{"formula": "RhBiBr6", "sg": "No. 5", "case": "two-dimensional structure, 3 layers", "xc": "HISS", "CBM depth below vacuum [eV]": 4.5}
{"formula": "(110) Al2PSb surface", "sg": "No. 122", "case": "6.2 Å film", "xc": "HSE12", "CBM depth below vacuum [eV]": 4.8}
{"formula": "WMoSSe3", "sg": "P21/m", "case": "sheet, 2 layers", "xc": "DFT-LDA", "CBM depth below vacuum [eV]": 4.0}
{"formula": "(11-20) ZnSrOTe surface", "sg": "No. 186", "case": "4.2 Å film", "xc": "HISS", "CBM depth below vacuum [eV]": 1.9}
{"formula": "(010) ZnHgBeTe3 surface", "sg": "No. 44", "case": "6.4 Å film", "xc": "sX-LDA", "CBM depth below vacuum [eV]": 4.0}
{"formula": "(100) MgB2S4 surface", "sg": "No. 87", "case": "13.5 Å film", "xc": "r2SCAN meta-GGA", "CBM depth below vacuum [eV]": 3.8}
{"formula": "(010) MgBaF4 surface", "sg": "No. 63", "case": "21.6 Å film", "xc": "r2SCAN meta-GGA", "CBM depth below vacuum [eV]": 1.0}
{"formula": "ferropseudobrookite (Ti2FeO5)", "case": "(001)-oriented surface, 15.0 Å film", "xc": "r2SCAN meta-GGA", "CBM depth below vacuum [eV]": 3.3}
{"formula": "HfZr2S6", "case": "sheet", "xc": "HSE12s", "CBM depth below vacuum [eV]": 5.1}
{"formula": "(100) HgMnRb2Cl6 surface", "sg": "No. 225", "case": "7.2 Å film", "xc": "HISS", "remark": "not the ground state; doubtful: the run may have ended in a false, metastable or unconverged electronic or spin state", "CBM depth below vacuum [eV]": 5.7}
{"formula": "(11-20) Zn2CdSe2Te surface", "sg": "No. 156", "case": "8.4 Å film", "xc": "DFT (PBEsol)", "CBM depth below vacuum [eV]": 3.9}
{"formula": "(010) GaCaLiN2 surface", "sg": "No. 14", "case": "13.8 Å film", "xc": "HSE06 hybrid DFT", "CBM depth below vacuum [eV]": 1.7}
{"formula": "(110) wurtzite-stannite ZnAg2GeS4 surface", "case": "10.2 Å film", "xc": "HSE03", "CBM depth below vacuum [eV]": 3.7}
{"formula": "InSbS3", "sg": "No. 12", "case": "two-dimensional structure, 1 layer", "xc": "HISS", "CBM depth below vacuum [eV]": 4.3}
{"formula": "Sn3S4Se2", "case": "two-dimensional structure", "xc": "DFT (PBEsol)", "CBM depth below vacuum [eV]": 5.2}
{"formula": "C2N2H5Cl", "sg": "No. 36", "case": "two-dimensional structure, 1 layer", "xc": "rev-vdW-DF2", "remark": "doubtful", "CBM depth below vacuum [eV]": 2.5}
{"formula": "Pd2Se3", "sg": "No. 63", "case": "two-dimensional structure, 2 layers", "xc": "TASK", "CBM depth below vacuum [eV]": 4.2}
{"formula": "In5NP2Sb2", "sg": "R3m", "case": "(11-20) surface, 8.4 Å film", "xc": "r2SCAN+SOC", "CBM depth below vacuum [eV]": 4.4}
{"formula": "Cu2Ba3O5", "case": "(010)-cut slab, about 8 Å thick (on the ordered crystal's own axes), with Ca for the outermost Ba", "xc": "HSE06 hybrid DFT", "CBM depth below vacuum [eV]": 3.0}
{"formula": "(110) Pb7S2Se2Te3 surface", "sg": "No. 2", "case": "8.5 Å film", "xc": "AM05", "CBM depth below vacuum [eV]": 3.7}
{"formula": "(100) SrSeO3 surface", "sg": "No. 11", "case": "16.9 Å film", "xc": "r2SCAN meta-GGA", "CBM depth below vacuum [eV]": 1.0}
{"formula": "MgHgS2", "sg": "Pna21", "case": "(010) surface, 8.1 Å film", "xc": "TM", "CBM depth below vacuum [eV]": 4.0}
{"formula": "CuK2O2", "case": "(110)-cut slab, about 11 Å thick (on the ordered crystal's own axes), with Hg for the outermost Cu", "xc": "SCAN+rVV10", "CBM depth below vacuum [eV]": 3.6}
{"formula": "(010) WBa3O6 surface", "sg": "No. 12", "case": "9.1 Å film", "xc": "DFT (PBEsol)", "CBM depth below vacuum [eV]": 2.8}